[r2SCAN+rVV10] cubic Ba2MgWO6(111)/hexagonal ScAl3C3(0001) stack: work of separation = 2.16 J/m², shortest distance across = 2.12 Å, interface dipole = -1.08 eV
[r2SCAN+rVV10] hexagonal Re(0001)/tetragonal HfO2(101) stack (remark: this method failed a lab check: work of separation): work of separation = 1.58 J/m²
[r2SCAN+rVV10] orthorhombic PdGe(111)/cubic CaF2(111) stack (remark: this method failed a lab check: work of separation): work of separation = 0.475 J/m²
[r2SCAN+rVV10] cubic Cs2ZrCl6(111)/hexagonal CaAgP(10-10) stack: work of separation = 0.428 J/m², shortest distance across = 2.86 Å, interface dipole = -0.320 eV